Relaxed structures from a DFT study of the ligand transfer F* + NbCl5 → Cl* + NbFCl4, which hands Cl to a top Al atom (originally bonded to 6 F) on α-AlF3(01-12) at its sixfold site

They can include metastable forms and reference structures, such as a clean host or a free molecule. Learned potentials proposed many of the starting structures, and made any amorphous part.

A slab (Al48Cl5F144Nb), relaxed in r2SCAN+rVV10 with the first 56 atoms held:
198
Lattice="13.872 0 0 0.5614 13.8607 0 0 0 27.5" pbc="T T F"
F 6.68 0.451 6
F 13.616 0.451 6.001
F 3.353 3.916 6
F 10.285 3.914 6.001
F 6.958 7.379 6.001
F 13.898 7.383 6
F 3.633 10.847 6
F 10.57 10.849 6
F 1.965 0.369 7.363
F 8.901 0.369 7.363
F 3.991 1.794 7.396
F 10.927 1.794 7.397
F 5.574 3.834 7.363
F 12.509 3.834 7.362
F 0.663 5.26 7.395
F 7.6 5.259 7.396
F 2.246 7.3 7.363
F 9.181 7.299 7.362
F 4.272 8.725 7.396
F 11.207 8.725 7.395
F 5.854 10.765 7.363
F 12.791 10.765 7.363
F 0.944 12.19 7.396
F 7.88 12.19 7.396
Al 0.153 0.141 7.579
Al 7.089 0.141 7.579
Al 3.762 3.606 7.579
Al 10.697 3.606 7.58
Al 0.434 7.072 7.579
Al 7.37 7.071 7.579
Al 4.042 10.536 7.579
Al 10.978 10.537 7.579
Al 3.605 0.18 7.966
Al 10.541 0.18 7.967
Al 0.277 3.646 7.966
Al 7.214 3.645 7.967
Al 3.886 7.111 7.966
Al 10.822 7.111 7.965
Al 0.559 10.576 7.966
Al 7.494 10.576 7.966
F 6.93 1.913 8.076
F 13.866 1.913 8.076
F 2.002 3.298 8.083
F 8.938 3.297 8.086
F 3.603 5.378 8.076
F 10.539 5.378 8.075
F 5.611 6.763 8.085
F 12.546 6.763 8.082
F 7.211 8.843 8.075
F 14.147 8.843 8.077
F 2.283 10.227 8.084
F 9.219 10.228 8.083
F 3.883 12.308 8.076
F 10.819 12.308 8.077
F 5.891 13.693 8.084
F 12.827 13.693 8.084
F 4.137 3.341 9.424
F 11.079 3.34 9.423
F 0.809 6.806 9.425
F 7.749 6.798 9.417
F 4.417 10.269 9.421
F 11.36 10.265 9.42
F 1.1 13.734 9.418
F 8.012 13.755 9.464
F 3.316 0.604 9.621
F 10.228 0.614 9.609
F 6.901 4.053 9.618
F 13.833 4.071 9.614
F 3.568 7.533 9.615
F 10.511 7.533 9.616
F 7.179 11.001 9.611
F 14.115 11 9.615
F 12.402 0.603 10.857
F 0.668 2.019 10.881
F 7.607 2.008 10.936
F 2.125 4.066 10.874
F 9.068 4.06 10.872
F 4.27 5.482 10.884
F 11.211 5.481 10.888
F 5.733 7.526 10.871
F 12.672 7.528 10.883
F 0.946 8.948 10.886
F 7.883 8.939 10.855
F 2.406 10.993 10.876
F 9.35 10.988 10.868
F 4.557 12.411 10.885
F 11.509 12.409 10.866
F 5.469 0.602 10.958
Al 0.278 0.278 11.131
Al 3.878 3.741 11.141
Al 10.815 3.74 11.138
Al 0.552 7.208 11.141
Al 7.487 7.205 11.131
Al 4.161 10.672 11.137
Al 11.098 10.673 11.134
Al 7.221 0.269 11.23
Al 10.689 0.279 11.327
Al 0.415 3.748 11.349
Al 7.633 10.666 11.341
Al 3.749 0.28 11.363
Al 7.35 3.741 11.353
Al 4.022 7.21 11.351
Al 10.957 7.212 11.352
Al 0.695 10.678 11.35
F 3.485 2.046 11.617
F 10.44 2.04 11.616
F 5.593 3.427 11.616
F 12.534 3.423 11.613
F 7.1 5.509 11.6
F 14.036 5.51 11.617
F 2.267 6.887 11.613
F 9.205 6.888 11.61
F 3.77 8.972 11.612
F 10.712 8.975 11.616
F 5.876 10.34 11.602
F 12.814 10.352 11.612
F 7.387 12.416 11.628
F 14.317 12.443 11.612
F 2.55 13.817 11.603
F 9.52 13.793 11.617
F 13.84 0.745 12.872
F 3.552 4.208 12.875
F 10.509 4.198 12.881
F 7.177 7.675 12.862
F 14.12 7.672 12.881
F 3.837 11.131 12.871
F 10.798 11.148 12.871
F 11.128 0.015 13.041
F 6.997 0.68 12.986
F 8.034 10.343 13.043
F 4.098 0.001 13.08
F 0.798 3.477 13.073
F 7.761 3.498 13.062
F 4.407 6.94 13.072
F 11.347 6.937 13.072
F 1.07 10.409 13.075
F 8.177 12.48 14.321
F 2.121 0.636 14.432
F 9.137 0.676 14.4
F 4.256 2.149 14.431
F 5.714 4.12 14.374
F 12.655 4.104 14.42
F 0.93 5.61 14.429
F 7.886 5.617 14.369
F 2.396 7.562 14.432
F 9.337 7.572 14.422
F 4.543 9.07 14.423
F 11.485 9.078 14.393
F 5.999 11.025 14.352
F 12.934 11.036 14.449
F 1.213 12.541 14.413
Al 0.391 0.417 14.515
F 11.218 2.148 14.454
Al 3.979 3.882 14.519
Al 10.913 3.902 14.532
Al 0.654 7.35 14.53
Al 7.59 7.346 14.51
Al 4.264 10.809 14.515
Al 11.19 10.811 14.521
Al 7.374 0.358 14.741
Al 10.841 0.394 14.835
Al 3.896 0.389 14.919
Al 0.551 3.863 14.915
Al 7.475 3.871 14.882
Al 4.167 7.323 14.917
Al 11.097 7.343 14.911
Al 0.837 10.793 14.919
Al 7.762 10.795 14.863
F 5.651 0.067 15.067
F 12.619 0.093 15.085
F 0.238 2.058 15.127
F 7.174 2.108 15.092
F 2.347 3.562 15.1
F 9.294 3.572 15.112
F 3.85 5.525 15.135
F 10.794 5.543 15.142
F 5.966 7.013 15.089
F 12.897 7.03 15.1
F 0.525 8.995 15.138
F 7.458 8.989 15.109
F 2.632 10.48 15.089
F 9.571 10.482 15.089
F 4.129 12.441 15.142
F 11.072 12.49 15.09
F 7.17 4.37 16.443
F 7.411 11.176 16.448
F 8.377 13.851 16.44
F 3.586 0.801 16.504
F 0.244 4.257 16.5
F 3.883 7.738 16.502
F 10.821 7.777 16.493
F 0.557 11.222 16.501
Cl 10.645 0.951 17.016
Cl 10.106 11.834 17.911
Cl 7.926 2.193 18.356
Nb 9.084 13.845 18.41
Cl 7.152 13.018 19.175
Cl 9.693 0.224 20.328

A slab (Al48Cl5F144Nb), relaxed in r2SCAN+rVV10 with the first 56 atoms held:
198
Lattice="13.872 0 0 0.5614 13.8607 0 0 0 27.5" pbc="T T F"
F 6.68 0.451 6
F 13.616 0.451 6.001
F 3.353 3.916 6
F 10.285 3.914 6.001
F 6.958 7.379 6.001
F 13.898 7.383 6
F 3.633 10.847 6
F 10.57 10.849 6
F 1.965 0.369 7.363
F 8.901 0.369 7.363
F 3.991 1.794 7.396
F 10.927 1.794 7.397
F 5.574 3.834 7.363
F 12.509 3.834 7.362
F 0.663 5.26 7.395
F 7.6 5.259 7.396
F 2.246 7.3 7.363
F 9.181 7.299 7.362
F 4.272 8.725 7.396
F 11.207 8.725 7.395
F 5.854 10.765 7.363
F 12.791 10.765 7.363
F 0.944 12.19 7.396
F 7.88 12.19 7.396
Al 0.153 0.141 7.579
Al 7.089 0.141 7.579
Al 3.762 3.606 7.579
Al 10.697 3.606 7.58
Al 0.434 7.072 7.579
Al 7.37 7.071 7.579
Al 4.042 10.536 7.579
Al 10.978 10.537 7.579
Al 3.605 0.18 7.966
Al 10.541 0.18 7.967
Al 0.277 3.646 7.966
Al 7.214 3.645 7.967
Al 3.886 7.111 7.966
Al 10.822 7.111 7.965
Al 0.559 10.576 7.966
Al 7.494 10.576 7.966
F 6.93 1.913 8.076
F 13.866 1.913 8.076
F 2.002 3.298 8.083
F 8.938 3.297 8.086
F 3.603 5.378 8.076
F 10.539 5.378 8.075
F 5.611 6.763 8.085
F 12.546 6.763 8.082
F 7.211 8.843 8.075
F 14.147 8.843 8.077
F 2.283 10.227 8.084
F 9.219 10.228 8.083
F 3.883 12.308 8.076
F 10.819 12.308 8.077
F 5.891 13.693 8.084
F 12.827 13.693 8.084
F 4.147 3.338 9.417
F 0.814 6.807 9.421
F 7.747 6.808 9.425
F 4.421 10.272 9.425
F 11.357 10.263 9.418
F 1.096 13.729 9.42
F 8.027 13.733 9.423
F 11.056 3.358 9.464
F 3.293 0.602 9.616
F 10.219 0.604 9.611
F 6.922 4.073 9.618
F 13.836 4.072 9.61
F 3.573 7.538 9.615
F 10.511 7.515 9.62
F 7.179 11.001 9.615
F 14.117 11 9.615
F 2.136 4.067 10.848
F 5.457 0.598 10.884
F 12.393 0.586 10.866
F 0.678 2.008 10.869
F 7.606 2.014 10.88
F 9.076 4.063 10.947
F 4.279 5.486 10.878
F 11.211 5.471 10.95
F 5.736 7.534 10.879
F 12.673 7.527 10.873
F 0.949 8.949 10.879
F 7.882 8.95 10.882
F 2.41 10.995 10.881
F 9.344 10.994 10.875
F 4.556 12.414 10.887
F 11.49 12.403 10.862
Al 0.274 0.276 11.134
Al 7.21 0.278 11.138
Al 3.882 3.745 11.131
Al 0.551 7.207 11.137
Al 7.488 7.208 11.143
Al 4.161 10.674 11.141
Al 11.096 10.666 11.131
Al 10.827 3.731 11.231
Al 10.679 0.269 11.331
Al 0.425 3.744 11.337
Al 0.696 10.675 11.35
Al 3.742 0.283 11.353
Al 7.355 3.747 11.356
Al 4.024 7.213 11.351
Al 10.96 7.205 11.36
Al 7.631 10.677 11.35
F 3.493 2.046 11.611
F 10.435 2.012 11.632
F 5.597 3.42 11.597
F 12.56 3.394 11.61
F 7.095 5.512 11.617
F 14.044 5.509 11.608
F 2.271 6.891 11.612
F 9.202 6.895 11.619
F 3.774 8.977 11.616
F 10.707 8.975 11.605
F 5.878 10.355 11.615
F 12.813 10.352 11.611
F 7.381 12.44 11.615
F 14.319 12.438 11.611
F 2.55 13.816 11.616
F 9.488 13.805 11.61
F 6.907 0.741 12.878
F 13.823 0.731 12.872
F 3.57 4.211 12.864
F 7.176 7.686 12.876
F 14.119 7.688 12.87
F 3.855 11.139 12.881
F 10.787 11.137 12.869
F 0.866 3.471 13.034
F 10.573 4.114 12.989
F 11.637 13.809 13.049
F 4.127 0.013 13.075
F 7.719 3.458 13.069
F 4.412 6.946 13.073
F 11.359 6.972 13.073
F 1.085 10.413 13.072
F 8.019 10.41 13.073
F 12.712 4.114 14.316
F 2.111 0.634 14.428
F 9.06 0.615 14.429
F 4.263 2.143 14.421
F 11.179 2.057 14.401
F 5.719 4.096 14.372
F 0.965 5.627 14.359
F 7.87 5.621 14.396
F 2.403 7.584 14.43
F 9.331 7.595 14.427
F 4.544 9.081 14.425
F 11.497 9.074 14.408
F 6.005 11.036 14.436
F 12.939 11.041 14.414
F 8.152 12.544 14.414
F 1.202 12.55 14.42
Al 0.369 0.428 14.523
Al 7.297 0.417 14.528
Al 3.982 3.885 14.512
Al 0.659 7.354 14.515
Al 7.594 7.354 14.522
Al 4.261 10.816 14.53
Al 11.201 10.795 14.51
Al 10.988 3.84 14.744
Al 10.823 0.368 14.841
Al 3.874 0.403 14.919
Al 0.556 3.89 14.857
Al 7.488 3.872 14.89
Al 4.166 7.33 14.918
Al 11.103 7.324 14.911
Al 0.831 10.799 14.913
Al 7.771 10.794 14.915
F 5.674 0.088 15.102
F 12.601 0.092 15.113
F 0.237 2.087 15.064
F 7.182 2.054 15.14
F 2.357 3.563 15.08
F 9.25 3.552 15.082
F 3.863 5.529 15.126
F 10.776 5.572 15.096
F 5.966 7.033 15.099
F 12.916 7.022 15.103
F 0.526 9.003 15.126
F 7.457 9.002 15.136
F 2.63 10.499 15.103
F 9.577 10.49 15.093
F 4.132 12.462 15.134
F 11.071 12.454 15.117
F 11.46 3.485 16.441
F 0.305 4.331 16.446
F 3.583 0.814 16.503
F 7.113 4.308 16.454
F 3.878 7.74 16.503
F 10.832 7.772 16.493
F 0.527 11.223 16.493
F 7.509 11.227 16.499
Cl 10.314 0.718 17.016
Cl 13.35 1.584 17.905
Nb 11.428 2.765 18.409
Cl 9.27 3.522 18.374
Cl 12.407 4.623 19.175
Cl 11.109 1.615 20.328

A slab (Al48Cl5F144Nb), relaxed in r2SCAN+rVV10 with the first 56 atoms held:
198
Lattice="13.872 0 0 0.5614 13.8607 0 0 0 27.5" pbc="T T F"
F 6.68 0.451 6
F 13.616 0.451 6.001
F 3.353 3.916 6
F 10.285 3.914 6.001
F 6.958 7.379 6.001
F 13.898 7.383 6
F 3.633 10.847 6
F 10.57 10.849 6
F 1.965 0.369 7.363
F 8.901 0.369 7.363
F 3.991 1.794 7.396
F 10.927 1.794 7.397
F 5.574 3.834 7.363
F 12.509 3.834 7.362
F 0.663 5.26 7.395
F 7.6 5.259 7.396
F 2.246 7.3 7.363
F 9.181 7.299 7.362
F 4.272 8.725 7.396
F 11.207 8.725 7.395
F 5.854 10.765 7.363
F 12.791 10.765 7.363
F 0.944 12.19 7.396
F 7.88 12.19 7.396
Al 0.153 0.141 7.579
Al 7.089 0.141 7.579
Al 3.762 3.606 7.579
Al 10.697 3.606 7.58
Al 0.434 7.072 7.579
Al 7.37 7.071 7.579
Al 4.042 10.536 7.579
Al 10.978 10.537 7.579
Al 3.605 0.18 7.966
Al 10.541 0.18 7.967
Al 0.277 3.646 7.966
Al 7.214 3.645 7.967
Al 3.886 7.111 7.966
Al 10.822 7.111 7.965
Al 0.559 10.576 7.966
Al 7.494 10.576 7.966
F 6.93 1.913 8.076
F 13.866 1.913 8.076
F 2.002 3.298 8.083
F 8.938 3.297 8.086
F 3.603 5.378 8.076
F 10.539 5.378 8.075
F 5.611 6.763 8.085
F 12.546 6.763 8.082
F 7.211 8.843 8.075
F 14.147 8.843 8.077
F 2.283 10.227 8.084
F 9.219 10.228 8.083
F 3.883 12.308 8.076
F 10.819 12.308 8.077
F 5.891 13.693 8.084
F 12.827 13.693 8.084
F 4.145 3.337 9.417
F 0.814 6.802 9.421
F 7.745 6.808 9.423
F 4.418 10.27 9.425
F 11.358 10.268 9.417
F 1.096 13.73 9.421
F 8.026 13.736 9.424
F 11.058 3.361 9.466
F 3.292 0.604 9.616
F 10.231 0.6 9.617
F 6.924 4.071 9.62
F 13.832 4.078 9.606
F 3.568 7.537 9.614
F 10.508 7.517 9.616
F 7.176 11 9.614
F 14.119 10.996 9.617
F 5.455 0.599 10.881
F 12.398 0.591 10.875
F 0.684 2.012 10.872
F 7.605 2.017 10.884
F 2.135 4.066 10.853
F 4.275 5.483 10.88
F 11.213 5.474 10.944
F 5.731 7.533 10.871
F 12.675 7.525 10.871
F 0.946 8.941 10.888
F 7.878 8.95 10.882
F 2.408 10.99 10.882
F 9.342 10.997 10.87
F 4.555 12.412 10.885
F 11.496 12.407 10.873
F 9.078 4.07 10.963
Al 0.274 0.272 11.136
Al 7.211 0.279 11.141
Al 3.884 3.742 11.13
Al 0.55 7.203 11.136
Al 7.484 7.209 11.141
Al 4.161 10.672 11.142
Al 11.094 10.672 11.132
Al 10.829 3.734 11.233
Al 0.423 3.744 11.319
Al 4.023 7.212 11.348
Al 7.631 10.678 11.35
Al 3.744 0.281 11.352
Al 10.682 0.273 11.354
Al 7.355 3.748 11.36
Al 10.955 7.209 11.351
Al 0.694 10.671 11.353
F 3.49 2.046 11.612
F 10.434 2.022 11.631
F 5.594 3.422 11.601
F 12.569 3.395 11.615
F 7.089 5.514 11.613
F 14.047 5.502 11.612
F 2.27 6.884 11.609
F 9.198 6.895 11.614
F 3.772 8.974 11.617
F 10.703 8.978 11.593
F 12.813 10.348 11.609
F 5.876 10.353 11.613
F 7.378 12.44 11.612
F 14.322 12.434 11.616
F 2.552 13.814 11.611
F 9.487 13.807 11.61
F 6.896 0.739 12.876
F 13.844 0.737 12.872
F 3.564 4.207 12.869
F 14.12 7.646 12.882
F 7.156 7.679 12.874
F 3.852 11.138 12.881
F 10.785 11.135 12.864
F 0.856 3.497 13.04
F 10.62 4.122 12.994
F 4.12 0.01 13.076
F 7.701 3.472 13.075
F 4.408 6.939 13.069
F 11.359 6.985 13.056
F 1.083 10.386 13.071
F 8.017 10.406 13.07
F 11.642 13.843 13.068
F 2.11 0.624 14.449
F 9.052 0.64 14.4
F 4.261 2.144 14.407
F 11.231 2.1 14.43
F 5.72 4.111 14.413
F 7.86 5.626 14.423
F 2.387 7.562 14.399
F 9.312 7.613 14.383
F 4.537 9.075 14.425
F 11.489 9.084 14.392
F 6.003 11.033 14.423
F 12.946 11.027 14.416
F 1.222 12.526 14.384
F 8.154 12.541 14.411
Al 0.367 0.394 14.521
Al 7.314 0.42 14.526
Al 3.994 3.88 14.512
F 12.732 4.14 14.454
F 0.947 5.605 14.541
Al 0.645 7.36 14.537
Al 7.578 7.358 14.521
Al 4.262 10.814 14.529
Al 11.197 10.81 14.512
Al 0.581 3.833 14.823
Al 10.969 3.848 14.764
Al 3.886 0.396 14.92
Al 10.816 0.391 14.912
Al 7.489 3.866 14.912
Al 4.153 7.328 14.908
Al 11.073 7.347 14.884
Al 0.833 10.796 14.91
Al 7.772 10.797 14.914
F 9.243 3.537 15.049
F 10.743 5.594 15.039
F 5.68 0.084 15.093
F 12.63 0.075 15.117
F 0.243 2.074 15.059
F 7.159 2.058 15.134
F 2.357 3.547 15.092
F 3.839 5.521 15.123
F 5.947 7.03 15.102
F 12.888 7.035 15.085
F 0.531 8.997 15.15
F 7.441 9.001 15.135
F 2.634 10.489 15.098
F 9.569 10.48 15.089
F 11.07 12.445 15.106
F 4.134 12.458 15.143
F 10.476 0.696 16.509
F 3.601 0.836 16.499
F 0.385 4.13 16.534
F 7.173 4.281 16.492
F 3.828 7.723 16.491
F 10.789 7.788 16.465
F 0.555 11.233 16.489
F 7.488 11.223 16.495
Cl 11.294 3.581 17.065
Cl 13.735 1.646 18.088
Cl 13.027 6.164 18.198
Nb 13.386 3.902 18.484
Cl 1.581 4.193 19.365
Cl 12.173 3.666 20.356

A slab (Al48Cl5F144Nb), relaxed in r2SCAN+rVV10 with the first 56 atoms held:
198
Lattice="13.872 0 0 0.5614 13.8607 0 0 0 27.5" pbc="T T F"
F 6.68 0.451 6
F 13.616 0.451 6.001
F 3.353 3.916 6
F 10.285 3.914 6.001
F 6.958 7.379 6.001
F 13.898 7.383 6
F 3.633 10.847 6
F 10.57 10.849 6
F 1.965 0.369 7.363
F 8.901 0.369 7.363
F 3.991 1.794 7.396
F 10.927 1.794 7.397
F 5.574 3.834 7.363
F 12.509 3.834 7.362
F 0.663 5.26 7.395
F 7.6 5.259 7.396
F 2.246 7.3 7.363
F 9.181 7.299 7.362
F 4.272 8.725 7.396
F 11.207 8.725 7.395
F 5.854 10.765 7.363
F 12.791 10.765 7.363
F 0.944 12.19 7.396
F 7.88 12.19 7.396
Al 0.153 0.141 7.579
Al 7.089 0.141 7.579
Al 3.762 3.606 7.579
Al 10.697 3.606 7.58
Al 0.434 7.072 7.579
Al 7.37 7.071 7.579
Al 4.042 10.536 7.579
Al 10.978 10.537 7.579
Al 3.605 0.18 7.966
Al 10.541 0.18 7.967
Al 0.277 3.646 7.966
Al 7.214 3.645 7.967
Al 3.886 7.111 7.966
Al 10.822 7.111 7.965
Al 0.559 10.576 7.966
Al 7.494 10.576 7.966
F 6.93 1.913 8.076
F 13.866 1.913 8.076
F 2.002 3.298 8.083
F 8.938 3.297 8.086
F 3.603 5.378 8.076
F 10.539 5.378 8.075
F 5.611 6.763 8.085
F 12.546 6.763 8.082
F 7.211 8.843 8.075
F 14.147 8.843 8.077
F 2.283 10.227 8.084
F 9.219 10.228 8.083
F 3.883 12.308 8.076
F 10.819 12.308 8.077
F 5.891 13.693 8.084
F 12.827 13.693 8.084
F 4.137 3.343 9.424
F 11.076 3.344 9.424
F 0.813 6.807 9.424
F 7.748 6.798 9.42
F 4.419 10.266 9.422
F 11.359 10.262 9.42
F 1.098 13.732 9.415
F 8.007 13.753 9.467
F 3.313 0.613 9.614
F 10.226 0.607 9.611
F 6.905 4.049 9.623
F 13.837 4.073 9.615
F 3.571 7.539 9.614
F 10.509 7.537 9.614
F 7.175 11.002 9.609
F 14.123 10.997 9.618
F 12.396 0.599 10.852
F 0.668 2.021 10.875
F 2.126 4.069 10.881
F 9.063 4.062 10.883
F 4.273 5.486 10.875
F 11.213 5.485 10.877
F 5.737 7.529 10.88
F 12.676 7.532 10.877
F 0.952 8.948 10.889
F 7.882 8.936 10.859
F 2.415 10.997 10.891
F 9.346 10.979 10.881
F 4.559 12.41 10.87
F 11.505 12.403 10.861
F 5.469 0.6 10.95
F 7.603 2.006 10.954
Al 0.271 0.28 11.127
Al 3.879 3.745 11.141
Al 10.815 3.742 11.142
Al 0.554 7.208 11.141
Al 7.49 7.2 11.135
Al 4.166 10.674 11.137
Al 11.104 10.672 11.133
Al 7.218 0.266 11.237
Al 3.745 0.283 11.345
Al 10.685 0.276 11.338
Al 4.023 7.212 11.347
Al 10.962 7.21 11.348
Al 7.629 10.663 11.326
Al 0.414 3.747 11.353
Al 7.351 3.738 11.366
Al 0.7 10.678 11.355
F 3.484 2.049 11.612
F 10.433 2.042 11.605
F 5.591 3.432 11.62
F 12.534 3.424 11.612
F 7.1 5.51 11.612
F 14.037 5.511 11.617
F 2.27 6.888 11.614
F 9.208 6.889 11.612
F 3.772 8.975 11.614
F 10.715 8.974 11.615
F 5.879 10.337 11.604
F 12.82 10.348 11.615
F 7.385 12.405 11.634
F 14.318 12.44 11.613
F 2.548 13.815 11.587
F 9.511 13.785 11.61
F 13.83 0.746 12.857
F 3.569 4.231 12.873
F 10.52 4.231 12.874
F 7.185 7.674 12.877
F 14.118 7.671 12.881
F 3.894 11.138 12.884
F 10.797 11.139 12.87
F 6.989 0.651 12.999
F 11.661 13.847 13.04
F 4.667 13.85 13.05
F 0.796 3.476 13.077
F 7.739 3.499 13.082
F 4.411 6.938 13.068
F 11.36 6.949 13.07
F 7.984 10.32 13.051
F 1.1 10.412 13.075
F 2.111 0.659 14.331
F 11.208 2.145 14.271
F 9.1 0.605 14.411
F 4.262 2.16 14.364
F 5.724 4.119 14.441
F 0.928 5.609 14.424
F 7.887 5.606 14.429
F 2.395 7.563 14.434
F 9.339 7.577 14.394
F 4.542 9.077 14.38
F 11.507 9.086 14.419
F 12.962 11.048 14.407
F 8.119 12.434 14.351
F 1.247 12.541 14.433
Al 0.384 0.42 14.5
Al 3.986 3.891 14.518
Al 10.921 3.875 14.523
F 12.664 4.092 14.462
Al 0.651 7.345 14.53
Al 7.602 7.329 14.519
Al 4.25 10.812 14.541
Al 11.226 10.827 14.515
F 6.012 10.998 14.602
Al 7.357 0.34 14.769
Al 7.807 10.745 14.834
Al 3.862 0.418 14.861
Al 10.836 0.434 14.873
Al 7.492 3.841 14.924
Al 0.561 3.856 14.928
Al 4.165 7.333 14.903
Al 11.1 7.333 14.908
Al 0.841 10.796 14.917
F 5.611 0.077 15.039
F 12.627 0.077 15.042
F 0.255 2.053 15.138
F 7.176 2.078 15.126
F 2.362 3.563 15.095
F 9.302 3.552 15.092
F 3.853 5.54 15.135
F 10.792 5.534 15.121
F 5.97 7.034 15.088
F 12.897 7.029 15.114
F 0.525 8.995 15.126
F 2.635 10.468 15.117
F 9.585 10.467 15.051
F 4.092 12.465 15.107
F 11.091 12.482 15.1
F 7.488 8.982 15.166
F 3.493 0.871 16.424
F 0.296 4.271 16.515
F 7.221 4.291 16.505
F 3.909 7.786 16.484
F 10.777 7.769 16.482
F 7.65 11.127 16.544
F 0.538 11.2 16.501
F 8.242 13.724 16.48
Cl 10.648 1.144 16.899
Cl 10.19 11.774 17.849
Cl 5.763 12.818 17.939
Nb 8.018 12.477 18.194
Cl 7.91 0.393 19.476
Cl 7.691 10.892 19.771

A slab (Al48Cl5F144Nb), relaxed in r2SCAN+rVV10 with the first 56 atoms held:
198
Lattice="13.872 0 0 0.5614 13.8607 0 0 0 27.5" pbc="T T F"
F 6.68 0.451 6
F 13.616 0.451 6.001
F 3.353 3.916 6
F 10.285 3.914 6.001
F 6.958 7.379 6.001
F 13.898 7.383 6
F 3.633 10.847 6
F 10.57 10.849 6
F 1.965 0.369 7.363
F 8.901 0.369 7.363
F 3.991 1.794 7.396
F 10.927 1.794 7.397
F 5.574 3.834 7.363
F 12.509 3.834 7.362
F 0.663 5.26 7.395
F 7.6 5.259 7.396
F 2.246 7.3 7.363
F 9.181 7.299 7.362
F 4.272 8.725 7.396
F 11.207 8.725 7.395
F 5.854 10.765 7.363
F 12.791 10.765 7.363
F 0.944 12.19 7.396
F 7.88 12.19 7.396
Al 0.153 0.141 7.579
Al 7.089 0.141 7.579
Al 3.762 3.606 7.579
Al 10.697 3.606 7.58
Al 0.434 7.072 7.579
Al 7.37 7.071 7.579
Al 4.042 10.536 7.579
Al 10.978 10.537 7.579
Al 3.605 0.18 7.966
Al 10.541 0.18 7.967
Al 0.277 3.646 7.966
Al 7.214 3.645 7.967
Al 3.886 7.111 7.966
Al 10.822 7.111 7.965
Al 0.559 10.576 7.966
Al 7.494 10.576 7.966
F 6.93 1.913 8.076
F 13.866 1.913 8.076
F 2.002 3.298 8.083
F 8.938 3.297 8.086
F 3.603 5.378 8.076
F 10.539 5.378 8.075
F 5.611 6.763 8.085
F 12.546 6.763 8.082
F 7.211 8.843 8.075
F 14.147 8.843 8.077
F 2.283 10.227 8.084
F 9.219 10.228 8.083
F 3.883 12.308 8.076
F 10.819 12.308 8.077
F 5.891 13.693 8.084
F 12.827 13.693 8.084
F 4.141 3.34 9.422
F 11.074 3.343 9.424
F 0.813 6.8 9.417
F 7.749 6.807 9.424
F 4.423 10.264 9.422
F 11.356 10.269 9.423
F 8.03 13.733 9.418
F 1.071 13.753 9.465
F 3.297 0.602 9.614
F 10.25 0.609 9.617
F 6.898 4.073 9.614
F 13.837 4.052 9.618
F 3.573 7.535 9.615
F 10.507 7.538 9.614
F 7.187 10.997 9.617
F 14.11 11.004 9.608
F 5.46 0.598 10.867
F 7.602 2.02 10.877
F 2.128 4.06 10.869
F 9.061 4.069 10.875
F 4.274 5.481 10.881
F 11.209 5.486 10.878
F 5.739 7.53 10.878
F 12.673 7.532 10.875
F 0.949 8.94 10.86
F 7.888 8.948 10.885
F 2.412 10.981 10.878
F 9.352 10.997 10.89
F 4.57 12.402 10.873
F 11.497 12.411 10.881
F 12.403 0.6 10.954
F 0.664 2.006 10.95
Al 7.208 0.279 11.134
Al 3.877 3.738 11.139
Al 10.813 3.746 11.141
Al 0.553 7.203 11.13
Al 7.49 7.208 11.141
Al 4.169 10.67 11.137
Al 11.102 10.674 11.14
Al 0.282 0.266 11.231
Al 3.749 0.274 11.349
Al 4.026 7.208 11.349
Al 10.959 7.212 11.348
Al 0.695 10.667 11.323
Al 10.68 0.284 11.354
Al 0.414 3.742 11.356
Al 7.349 3.747 11.35
Al 7.636 10.677 11.353
F 3.497 2.039 11.612
F 10.419 2.05 11.613
F 5.596 3.424 11.611
F 12.527 3.432 11.617
F 7.1 5.512 11.615
F 14.034 5.513 11.602
F 2.27 6.888 11.611
F 9.206 6.889 11.614
F 3.778 8.972 11.616
F 10.709 8.975 11.614
F 5.884 10.345 11.615
F 12.818 10.337 11.606
F 7.382 12.438 11.614
F 14.321 12.407 11.632
F 2.574 13.786 11.61
F 9.484 13.815 11.593
F 6.904 0.743 12.867
F 3.572 4.213 12.873
F 10.495 4.223 12.874
F 7.184 7.675 12.879
F 14.12 7.679 12.869
F 3.858 11.132 12.875
F 10.828 11.135 12.886
F 0.048 0.635 12.992
F 11.025 0.005 13.066
F 0.819 3.514 13.064
F 7.734 3.476 13.071
F 4.42 6.942 13.07
F 11.347 6.94 13.07
F 1.062 10.351 13.05
F 8.034 10.406 13.072
F 4.718 13.854 13.059
F 2.153 0.622 14.417
F 9.043 0.659 14.397
F 4.275 2.145 14.376
F 11.197 2.163 14.407
F 5.722 4.105 14.432
F 12.653 4.148 14.397
F 0.964 5.611 14.402
F 7.871 5.613 14.408
F 2.405 7.58 14.401
F 9.336 7.569 14.441
F 4.572 9.076 14.421
F 11.489 9.077 14.388
F 6.022 11.042 14.404
F 1.205 12.455 14.446
F 8.18 12.539 14.418
Al 7.311 0.419 14.516
Al 3.978 3.875 14.521
Al 10.918 3.896 14.52
Al 0.666 7.329 14.508
Al 7.591 7.348 14.528
Al 4.286 10.813 14.522
Al 11.19 10.811 14.543
F 12.954 11.01 14.567
Al 0.411 0.371 14.761
Al 0.87 10.742 14.831
Al 3.891 0.401 14.9
Al 10.801 0.412 14.895
Al 0.547 3.865 14.897
Al 7.488 3.863 14.915
Al 4.167 7.326 14.909
Al 11.107 7.332 14.908
Al 7.776 10.798 14.912
F 12.552 0.058 15.038
F 0.196 2.114 15.05
F 5.693 0.068 15.067
F 7.174 2.064 15.13
F 2.357 3.551 15.103
F 9.289 3.568 15.095
F 3.849 5.53 15.122
F 10.783 5.542 15.141
F 5.964 7.021 15.107
F 12.911 7.019 15.082
F 0.537 8.978 15.137
F 7.458 8.995 15.128
F 2.643 10.447 15.059
F 9.57 10.465 15.11
F 4.136 12.449 15.13
F 11.031 12.458 15.117
F 3.718 0.847 16.492
F 10.485 0.832 16.475
F 0.26 4.31 16.475
F 7.21 4.292 16.497
F 3.855 7.751 16.487
F 10.861 7.787 16.489
F 0.673 11.048 16.54
F 7.477 11.209 16.495
Cl 0.808 0.138 17.046
Cl 3.139 11.45 18.099
Cl 12.548 12.406 18.121
Nb 0.905 11.932 18.475
Cl 0.483 9.905 19.395
Cl 1.18 13.162 20.331
